Q: What does HSE give for orthorhombic magnesium phosphide (MgP2) (space group Pna2_1, orthorhombic)?
A: The theoretical energy gap is 2.05 eV.

Q: What does r²SCAN give for tetragonal yttrium manganese silicide (YMnSi) (space group P4/nmm, tetragonal)?
A: The K_0 is 86 GPa.

Q: What does r²SCAN give for hexagonal zirconium aluminum carbide (Zr4AlC3) (space group P6_3/mmc, hexagonal)?
A: The E_f is -0.89 eV atom⁻¹.

Q: What does r2SCAN+rVV10 give for orthorhombic rubidium zinc bromide (RbZnBr3) (space group Cmc2_1, orthorhombic)?
A: The net magnetic moment μ is 0.00 μB per atom.

Q: What does isotropic Eliashberg theory in r2SCAN give for cubic ZrCu2Zn intermetallic (space group Fm-3m, cubic)?
A: The superconducting transition temperature from isotropic Eliashberg theory is 0.0 K.

Task: estimate the phonons at Γ and the response to a field (r2SCAN) result for hexagonal sodium strontium phosphide (NaSrP) (space group P-62m, hexagonal) (temperature: 300, bands: hse06, carriers: electrons, doping: 19).
Answer: AMSET input static dielectric constant ε_0 15.7 and effective POP energy 32 meV

Task: estimate the r²SCAN result for monoclinic titanium sulfide (Ti4S) (space group P2/c, monoclinic).
Answer: rigidity modulus 51 GPa and Young's modulus E 134 GPa

Task: estimate the r²SCAN result for tetragonal Ag2BeGeO4 (space group I-4, tetragonal).
Answer: percentage of the positive CTE contribution offset by negative-Grüneisen modes at 300 K (r2SCAN) 0.00 %, orientationally averaged coefficient of linear thermal expansion α_L at 300 K from fully quasiharmonic r²SCAN calculations 8.8 ×10⁻⁶ K⁻¹ and r2SCAN thermoelastic relaxation strength Δ at 300 K 9.12 parts per thousand